Calculated properties

triclinic HgGaAlS3Se in P1, #1
functional: r2SCAN
average electron effective mass: 0.21 m₀

orthorhombic Hf2SnGeO8 in C222, #21
functional: HLE17
average electron effective mass: 0.57 m₀

orthorhombic Ag2CdSiSe4 in Pmn21, #31
functional: PBEsol
average electron effective mass: 0.08 m₀

rhombohedral tin bismuth niobium oxide Sn2BiNbO6 in R3, #146
functional: r2SCAN+rVV10
average electron effective mass: 1.11 m₀

Sb3AsN4O4 in P1
functional: r2SCAN
average electron effective mass: 0.49 m₀

rhombohedral mercury magnesium selenide Hg3Mg4Se7 in R3, #146
functional: PBEsol
average electron effective mass: 0.10 m₀

trigonal Li2TeI6 in P-31m, #162
functional: optB88-vdW
remark: doubtful
average electron effective mass: 0.50 m₀

triclinic Zn2GeSiSbAs3 in P1, #1
functional: PBEsol
average electron effective mass: 0.14 m₀

triclinic RbTaOI3Br in P1, #1
functional: r2SCAN+D3(BJ)
remark: doubtful
average electron effective mass: 1.80 m₀

HgAl2Te4 in I-4
functional: LDA
average electron effective mass: 0.27 m₀

Hf2SnS6 in C2/m
functional: r2SCAN+D3(BJ)
average electron effective mass: 0.60 m₀

monoclinic ordered MgSe0.5S1.5 in Pm, #6
functional: PBEsol
remark: doubtful: it relaxed to a cell whose proportions differ from the given one's by over 8%
average electron effective mass: 0.23 m₀

orthorhombic Sr4Au4AsP3 in Imm2, #44
functional: r2SCAN
average electron effective mass: 0.35 m₀

rhombohedral AuCNS in R3m, #160
functional: LDA
average electron effective mass: 0.48 m₀

rhombohedral indium gallium aluminum phosphide InGa3Al4P8 in R3m, #160
functional: MVS
average electron effective mass: 0.35 m₀

triclinic LiAgCdSiSe3Te in P1, #1
functional: optB88-vdW
average electron effective mass: 0.15 m₀

monoclinic CdZn2Se2S in Cc, #9
functional: MS-B86bl
average electron effective mass: 0.12 m₀

tetragonal sodium cadmium aluminum sulfide NaCd2AlS4 in I-42m, #121
functional: LDA
average electron effective mass: 0.19 m₀

monoclinic Hg3PI3 in Pm, #6
functional: PBEsol
average electron effective mass: 0.10 m₀

CsTlCu2Br2Cl2 in C2
functional: PBEsol
remark: doubtful
average electron effective mass: 2.50 m₀

orthorhombic LaTaN2O in Pmc21, #26
functional: HLE17
remark: doubtful
average electron effective mass: 1.03 m₀

rhombohedral sodium thallium bismuth iodide Na2TlBiI6 in R3, #146
functional: r2SCAN
remark: doubtful
average electron effective mass: 0.78 m₀

KGaPH in P3m1
functional: TASK
average electron effective mass: 0.20 m₀

monoclinic Rb2Na4Ag2S3O in Pm, #6
functional: r2SCAN
average electron effective mass: 0.58 m₀

Al5P3As2 in Imm2
functional: r2SCAN+D3(BJ)
remark: doubtful
average electron effective mass: 0.33 m₀

orthorhombic PbMg3Se2Te2 in Amm2, #38
functional: HSE06
average electron effective mass: 0.66 m₀

Cd6SeTe5 in R3
functional: r2SCAN+D3(BJ)
average electron effective mass: 0.09 m₀

trigonal strontium zinc cadmium fluoride SrZnCdF6 in P312, #149
functional: r2SCAN
average electron effective mass: 0.55 m₀

monoclinic Ba4CuAuO4Cl2 in C2/m, #12
functional: revTPSS
average electron effective mass: 0.86 m₀

tetragonal titanium platinum indium antimonide Ti2Pt2InSb in I-42d, #122
functional: r2SCAN
remark: doubtful
average electron effective mass: 0.73 m₀

BeZn3Cd2S4Se2 in P1
functional: PBEsol
average electron effective mass: 0.16 m₀

CaCd2C3N6 in C2/m
functional: mTASK
average electron effective mass: 0.92 m₀